{"formula": "CrNb2O6", "sg": "C2/c", "case": "at 600 K", "xc": "r²SCAN+U", "cubic-to-harmonic force ratio in percent at classical thermal displacements": 21, "% of heat-carrying phonon scattering from 4ph processes": 13, "coherence contribution to lattice thermal conductivity in percent": 25}
{"formula": "GeTeSe", "sg": "P2_1/m", "case": "at 300 K", "xc": "r²SCAN+rVV10", "cubic-to-harmonic force ratio in percent at classical thermal displacements": 20, "% of heat-carrying phonon scattering from 4ph processes": 10, "coherence contribution to lattice thermal conductivity in percent": 5}
{"formula": "SrBOF3", "sg": "P21/c", "case": "at 600 K", "xc": "r²SCAN", "cubic-to-harmonic force ratio in percent at classical thermal displacements": 19, "% of heat-carrying phonon scattering from 4ph processes": 22, "coherence contribution to lattice thermal conductivity in percent": 37}
{"formula": "AgNiGaF6", "sg": "P-31c", "case": "at 600 K", "xc": "r²SCAN+U", "cubic-to-harmonic force ratio in percent at classical thermal displacements": 28, "% of heat-carrying phonon scattering from 4ph processes": 26, "coherence contribution to lattice thermal conductivity in percent": 39}
{"formula": "BaMnTeO6", "sg": "P312", "case": "at 600 K", "xc": "r²SCAN+U", "cubic-to-harmonic force ratio in percent at classical thermal displacements": 19, "% of heat-carrying phonon scattering from 4ph processes": 10, "coherence contribution to lattice thermal conductivity in percent": 7}
{"formula": "Mg2Ga2Se2S3", "sg": "P-3m1", "case": "at 300 K", "xc": "r²SCAN+rVV10", "cubic-to-harmonic force ratio in percent at classical thermal displacements": 19, "% of heat-carrying phonon scattering from 4ph processes": 7, "coherence contribution to lattice thermal conductivity in percent": 2}
{"formula": "famatinite-type Cu3SbSe4", "case": "at 300 K", "xc": "r²SCAN", "cubic-to-harmonic force ratio in percent at classical thermal displacements": 26, "% of heat-carrying phonon scattering from 4ph processes": 15, "coherence contribution to lattice thermal conductivity in percent": 3}
{"formula": "Ba4GaTaO8", "sg": "Cmmm", "case": "at 300 K", "xc": "r²SCAN", "cubic-to-harmonic force ratio in percent at classical thermal displacements": 16, "% of heat-carrying phonon scattering from 4ph processes": 7, "coherence contribution to lattice thermal conductivity in percent": 8}